Calculated properties

With r²SCANh, we obtain for O substituting for F (6-fold site) in CsNa2F3 in Immm (1 in 15) a calculated E_gap (HOMO-LUMO) of 3.184 eV, a total spin magnetic moment of the cell of 1 Bohr magnetons and a largest atomic spin magnetic moment of 0.904 Bohr magnetons.

With HSEsol+SOC, we obtain for a (100) film of HfTi2O (film thickness ~9 Å, plane indexed on the ordered lattice, Mo replacing the outermost Ti atoms) an electron work function of 4.0 eV.